According to r2SCAN+rVV10, Mo(CO)6 adsorbed on a full inhibitor layer of 1,2,4-triazole (bound by triazole → C2H2N3* + ½ H2; 5.6 per nm²) on pristine TiN(100) (1.78 nm² periodic slab model) (remark: not checked against measurements) has a molecular E<sub>ads</sub>, negative for exothermic adsorption of -0.67 eV.

At the rev-vdW-DF2//r2SCAN+rVV10 level, (cyclopentadienyl)trimethoxohafnium adsorbed on a full inhibitor layer of acetylacetone (enol) (bound by Hacac + OH* → C5H7O2* + H2O; 3.3 per nm²), less one molecule per cell, on amorphous HfO<sub>2</sub> with 6.7 OH/nm² (1.19 nm² periodic slab model) (remark: not checked against measurements; one patch of a glass that a learned potential made) shows a molecular E<sub>ads</sub>, negative for exothermic adsorption of -0.71 eV.

According to optB88-vdW//r2SCAN+rVV10, bis(ethylcyclopentadienyl)ruthenium adsorbed on a full inhibitor layer of benzoic acid (bound by PhCOOH + OH* → C7H5O2* + H2O; 3.4 per nm²) on amorphous SiO<sub>2</sub> with 4.1 OH/nm² (1.45 nm² periodic slab model) (remark: not checked against measurements; one patch of a glass that a learned potential made; the slab has a lower form) has a molecular E<sub>ads</sub>, negative for exothermic adsorption of -1.10 eV.

According to rev-vdW-DF2//r2SCAN+rVV10, (2,4-dimethylpentadienyl)(ethylcyclopentadienyl)ruthenium adsorbed on a full inhibitor layer of 3-hexyne (bound by hexyne → C6H9* + ½ H2; 2.7 per nm²), less one molecule per cell, on clean copper (111) surface (1.48 nm² periodic slab model) (remark: not checked against measurements) has a molecular E<sub>ads</sub>, negative for exothermic adsorption of -0.82 eV.